Formula & Space group & System & Theory & Work function φ [eV] \\
\hline
Zr5Pb3S & P63/mcm & (11-22) surface, ending in Pb over 2 Zr & r2SCAN & 3.84 \\